Computed values

According to r2SCAN+rVV10, non-polar orthorhombic (Pbcn) HfO2 with Y on 12.5% of the cation sites and W on 6.25% of the cation sites (stress-free, one quasi-random Hf26Y4W2O64 cell) has an effective CN of Y of 5.7, a mean bond length at Y sites of 2.220 Å, an effective CN of Hf of 5.7, a mean bond length at Hf sites of 2.079 Å, an effective CN of W of 5.2 and a mean bond length at W sites of 1.893 Å.
According to r2SCAN+rVV10, polar orthorhombic (Pca21) Hf0.25Zr0.75O2 with Y on 12.5% of the cation sites and compensating vacancies on 3.12% of the O sites (unstressed, disorder represented by a single Zr21Hf7Y4O62 quasirandom cell) (remark: a more distorted form of the stress-free polar phase is lower) has an effective CN of Y of 6.5.
According to r2SCAN+rVV10, monoclinic (P21/c) ZrO2 with Y on 12.5% of the cation sites and compensating vacancies on 3.12% of the O sites (clamped to the polar phase's (001) plane at 0% biaxial strain, in its own lowest orientation, one quasi-random Zr28Y4O62 cell) has an effective CN of Y of 6.6, a mean bond length at Y sites of 2.279 Å, an effective CN of Zr of 6.5, a mean bond length at Zr sites of 2.134 Å, an effective CN of O of 3.4 and a mean bond length at O sites of 2.146 Å.